Computed values

silver grain-boundary diffusion along the CSL Σ5 (210)[001] symmetric tilt boundary in face-centred cubic rhodium / PBEsol (remark: the same calculation in r2SCAN missed its lab check) / substitutional Ag energy relative to the most stable Ag site there 0.00 eV / substitutional silver–rhodium vacancy pair energy relative to the most stable silver state there 0.98 eV / ΔE_int for Ag (interstitial or interstitialcy, relative to the most stable Ag state there) 1.21 eV